First-principles data

According to PBE0-D3(BJ)/SMD//B3LYP-D4, the aqueous-phase Si-C oxidation of Si(OH)2F-CH2SiH3 (cluster model of either SiC or SiCO) by H2SO5 (3 further explicit waters, etchant at 1 mol/L, its parts already together, multistep oxidation) (remark: this method missed its lab check) has a largest free energy barrier at 25 °C measured from the reactants or any preceding minimum of 117.5 kJ/mol and a decadic logarithm of the Eyring–Polanyi rate per bond in s⁻¹ at 25 °C with the pre-formed etchant complex at 1 mol dm⁻³ of -7.8.
According to RPBE on r²SCAN geometries, Si on W's site in amorphous W39Si23N38 (mean over sites) (remark: not checked against measurements; a learned potential made the glass) has an E_sub with μ_Si and μ_W set to the bulk elements of 0.20 eV.
According to r²SCAN+rVV10, a shorted MIM capacitor with a wurtzite AlN(0001) dielectric and Al(111) electrodes (8 cation planes thick, fcc Al strained to fit the film, abrupt single-domain model, polarized from bottom to top, with one N vacancy in the layer of cation plane 3 from the bottom, one per 58 Å², neutral cell, planes counted from the interface that the polarization points away from) (remark: not checked against measurements; an electrode reconstructed) has an average cation charge from Bader analysis in cation layer 7 of 2.40 e and an average cation charge from Bader analysis in cation layer 8 of 2.10 e.
At the rev-vdW-DF2 level, the band of the O-H stretch of hydrogen-bonded OH bonded to Ru and Si (one mode per cell) at the reacting site before the step O-H* + O-Ru(EtCp)* → (O)2Ru* + EtCpH (earlier: Ru(EtCp)(dmpd) binds at O-H and loses dmpd as Hdmpd; dmpd = 2,4-dimethylpentadienyl) on a-SiO2 terminated by OH at an areal density of 4.1 nm⁻² (1.5 nm² cell) (remark: one small patch, and a learned potential made the glass) shows a bond length averaged over the stretching bonds of 0.994 angstrom.